First-principles data

amorphous InGaZnO4 (cooled at 270 K/ps), O atom (bonded to 3 In and 1 Zn; 3.68 Å from the defect) at interstitial H (charge -1; as a hydroxyl; nearest metals Ga at 2.2 Å, In at 2.6 Å, In at 2.6 Å, Zn at 2.9 Å and In at 3.4 Å) by LAK on r2SCAN geometries (remark: such values missed their lab check; a learned potential made the glass; it may ionize in a larger cell; metals trap two of the electrons, and in HSE06 such forms are almost never as stable as charge +1; the sign means little, as η is near 1) => NQCC C_Q for ¹⁷O -2.24 MHz
amorphous indium gallium zinc oxide with an atomic ratio of In:Ga:Zn = 2:1:1, O atom (bonded to 3 In; 3.80 Å from the defect) at an O vacancy (charge +2; the missing O was bonded to 3 In and 1 Zn; nearest metals In at 2.2 Å, In at 2.2 Å, In at 2.4 Å, Zn at 2.9 Å and In at 3.6 Å) by HSE06 on r2SCAN geometries (remark: such values missed their lab check; a learned potential made the glass; includes a lasting rearrangement of the glass) => NQCC C_Q for ¹⁷O 3.17 MHz